Computed values

[HSE06 on r²SCAN geometries] Si0.5Ge0.5(100)-(2×1):Cl surface with one Cl bonded to each dimer atom, one impact of a neutral 50 eV Ar atom, incident at 75° from the normal, on a line that passes 1.96 Å from Cl 2.0 Å above the top and 1.78 Å from Cl 1.9 Å above the top, slab at 0 K, at the moment of the greatest force on the projectile (remark: not checked against measurements; one trajectory, not a mean): potential energy change ΔE_pot from the resting slab and far-off projectile = 2.84 eV